Calculations on In3Al2GaSe6 (Cm) with DFT (LDA) (remark: doubtful: it includes the strain energy of another functional's geometry) yield a formation energy from the elements of -0.5 eV/atom.
With DFT-PBEsol, we obtain for the (100) surface of rutile TiO2 (P42/mnm) (6.9 Å film) a computed band-gap energy of 2.1 eV. Measurements on bulk TiO2 (rutile, P42/mnm) find a band gap of 3.0 eV (direct).
Calculations on InAlAsSb (Pm) with DFT-PBE yield a G$_{VRH}$ of 25.84 GPa, a VRH-averaged elastic modulus E of 65.78 GPa, a Poisson's ratio ν$_H$ in the Hill approximation of 0.273, a H$_V$ (empirical estimate) of 3.902 GPa, a polycrystalline longitudinal sound velocity of 4.182 km/s and a v$_t$ (polycrystal) of 2.338 km/s.
With DFT-PBE, we obtain for orthorhombic Fe$_2$Mn (Cmmm) a density of states within about 0.2 eV of the Fermi energy of 1.220 states/eV per atom, a near-E$_F$ spin polarization of 52.15 % and a largest atomic spin magnetic moment of 2.218 Bohr magnetons.
With MACE-MPA-0+D3(BJ) (machine-learned potential), we obtain for a sheet of GaSe (P-6m2) (3 layers) a cleavage energy of 0.3 J m⁻².
Calculations on the (110) surface of NiCu2Al (F-43m) (4.0 Å film) with DFT-PBE (remark: doubtful: it includes the strain energy of another functional's geometry) yield a γ$_{surf}$ of 1.5 J m⁻².
Calculations on a neutral C interstitial (C$_{i}$) in monoclinic Ti$_4$C$_3$ (C2/m) ((10$\bar{1}$0)-oriented, in-plane biaxial strain of +3%, supercell size 28 atoms) with DFT-PBEsol yield a density of states within about 0.4 eV of the Fermi energy of 0.508 states/eV per atom.
With DFT-PBEsol, we obtain for trigonal Zr$_2$HfS$_6$ (P$\bar{3}$m1) a computed largest E$_g$ near the Fermi energy of 0.833 eV and a computed HOMO-LUMO gap of 0.833 eV.
Calculations on nitrogen substituting for oxygen (next to 1 Hf and 2 Ir) in HfIr₂NbO₈ (No. 12) (12.5% N) with DFT-PBE (remark: doubtful: the average over energy may be far from the value at the Fermi level itself, and can even change the other way) yield a density of states within about 0.4 eV of the Fermi energy of 0.227 states/eV per atom.
Calculations on a neutral Mg-on-Zn antisite defect (Mg$_{Zn}$) (site 1 of 4) in monoclinic Zn$_5$Mg$_3$O$_8$ (Cm) (supercell size: 32 atoms, reference: pure elements) with DFT-PBE yield a defect formation enthalpy ΔH$_f$ of -2.4 eV.
Calculations on an As atom occupying a S lattice site (As$_{S}$) in orthorhombic MgCdSSe (Pmm2) (sublattice concentration 1/8) with DFT (LDA) yield a total magnetization of the cell of 1 Bohr magnetons and a largest atomic spin magnetic moment of 0.636 Bohr magnetons.
Calculations on the (10-11) surface of FePt2Ni2 (R-3m) (9.1 Å film) with DFT-PBEsol yield a vacuum work function of 5.2 eV.
With DFT (r2SCAN), we obtain for the (100) surface of CsCNS (Pnma) (4.0 Å film) an IP of 6.1 eV.
Calculations on a Br atom occupying a Se lattice site (Br$_{Se}$) (next to 3 W) in trigonal WTaS$_2$Se$_2$ (P3m1) (sublattice concentration 1/8) with DFT (r2SCAN) (remark: doubtful: the cells may differ in a second way, such as a distortion that only some of them made, so their differences needn't come from the stated change) yield a density of states within about 0.4 eV of the Fermi energy of 0.385 states/eV per atom.
Calculations on bct Sn (I4/mmm) with DFT (r2SCAN) yield a density of states within about 0.4 eV of the Fermi energy of 0.522 states/eV per atom.
With DFT-PBE, we obtain for the (10$\bar{1}$1) face of α-Bi (11.3-Å-thick slab) (remark: doubtful) a vacuum work function of 4.3 eV. In the lab, Bi (R-3m) shows a work function of 4.17 eV (contact potential).
With DFT-PBEsol, we obtain for a Zn atom occupying an Al lattice site (Zn$_{Al}$) in orthorhombic Al$_2$YN$_3$ (Cmc2$_1$) (dopant: Zn, 8.33%) (remark: doubtful: the moment doesn't fit the electron count, so bands are partly filled on this k-mesh) a total magnetization of the cell of 0.746 Bohr magnetons and a largest atomic spin magnetic moment of 0.105 Bohr magnetons.
Calculations on the (11-20) surface of Li2NbBiO6 (R-3) (7.9 Å film) with DFT-PBE yield an IP of 7.0 eV.
Calculations on orthorhombic TiSiGe (Fdd2) with PW91 yield a density of states within about 0.4 eV of the Fermi energy of 0.371 states/eV per atom.
Calculations on a Ga atom occupying a Si lattice site (Ga$_{Si}$) in cubic Si$_4$C$_3$Ge (P$\bar{4}$3m) (sublattice concentration 1/32) with DFT-PBE yield a density of states within about 0.4 eV of the Fermi energy of 0.158 states/eV per atom.
Calculations on monoclinic NbTa$_4$C$_5$ (C2/m) with DFT (r2SCAN) (remark: doubtful: the k-mesh, or the interpolation on it, may be too coarse) yield a lattice parameter along the a axis of 5.475 Å and a cell parameter along the b axis of 3.159 Å.
Calculations on the (110) face of orthorhombic NaSi$_2$N$_3$ (Cmc2$_1$) (9.5-Å-thick slab) with DFT-PBEsol yield an average nearest-neighbor distance ⟨d$_{NN}$⟩ of 1.808 Å, a film thickness (nucleus to nucleus) of 8.544 Å and a minimum nearest-neighbour distance of 1.649 Å.
With PET-MAD-S 1.6 (machine-learned potential), we obtain for a Ga atom occupying a Sn lattice site (Ga$_{Sn}$) (site 1 of 3) in orthorhombic Sn$_3$GeO$_8$ (Pmmm) (sublattice concentration 1/6) a substitutional energy of 1.6 eV.
With DFT-PBEsol, we obtain for a slab cut parallel to the (0001) plane of TaGe$_2$ (around 9 angstroms thick, outermost germanium swapped out for silicon) an average nearest-neighbor distance ⟨d$_{NN}$⟩ of 2.580 Å, a vertical height h between the lowest and highest atoms of 6.913 Å and a nearest-neighbor distance between a substituted site and the rest of the film of 2.691 Å.
With PBE0, we obtain for monoclinic Gd$_4$O$_4$SeS (P2/m) a computed band-gap energy of 4.3 eV.
With PW91, we obtain for La2MnGa6 (Fm-3m) a density of states within about 0.2 eV of the Fermi energy of 0.338 states/eV per atom, a near-E$_F$ spin polarization of 1.61 % and a largest atomic spin magnetic moment of 3.146 Bohr magnetons.
With PET-OMat-S (machine-learned potential), we obtain for the (11$\bar{2}$0) face of rhombohedral BiKO$_3$ (R$\bar{3}$c) (12.1-Å-thick slab) a γ$_{surf}$ of 0.6 J m⁻².
Calculations on orthorhombic Mg$_6$SiGe$_2$ (Immm) with DFT-PBE yield a lattice parameter along the a axis of 4.529 Å, a cell parameter along the b axis of 6.389 Å, a c of 13.56 Å, a crystal density of 2.702 g/cc, an average nearest-neighbor distance ⟨d$_{NN}$⟩ of 2.761 Å and an average distance d$_{avg}$ from Ge to the 8 nearest atoms of 2.774 Å.
With DFT-PBEsol, we obtain for F substituting for O in ThO2 (I4/mmm) (under -2% of biaxial strain in the (001) plane, 1 in 16) a substitutional energy of 1.6 eV.
With PBE0@PBE, we obtain for orthorhombic CdSeO$_4$ (Pmn2$_1$) a computed band-gap energy of 4.5 eV.
Calculations on monoclinic Sn$_2$Si$_3$Ge$_5$C$_{10}$ (C2) with DFT (r2SCAN) yield a computed band-gap energy of 1.5 eV.
With PBE+D3(BJ), we obtain for monoclinic Ti$_4$SSe$_7$ (Pm) a lattice parameter along the a axis of 5.946 Å, a cell parameter along the b axis of 3.435 Å and a c of 12.21 Å.